Ba2La2As3 in R-3m by optB86b-vdW → formation enthalpy -1.28 eV/atom